* wurtzite GaN (space group P63mc), Sn on Ga's site next to a vacancy of Ga, charge +1, spin 3/2, about Cs symmetry, nucleus: Ga with 4 N at 1.93 to 1.95 Å, 1.93 Å from the atom with the most spin, mean of 2 alike, the higher in isotropic coupling's size of 2 such: r2SCAN on HSE06 geometries (remark: the ground state is unsure; the isotropic part lacks core polarization; in a test radical the isotropic part was over 25% off the all-electron value) isotropic ⁶⁹Ga hyperfine coupling a -36.1 MHz, axial ⁶⁹Ga hyperfine coupling b (A∥ = a + 2b) -0.23 MHz